{"compound": "monoclinic ZrO2 (P21/c) with uncompensated O vacancies on 3.12% of O sites", "system": "clamped to the polar phase's (111) plane at 0% biaxial strain, in its own lowest orientation, Zr32O62 cell", "method": "r²SCAN+rVV10", "remark": "the monoclinic phase is strongly distorted", "average Bader charge of Zr [e]": 2.62}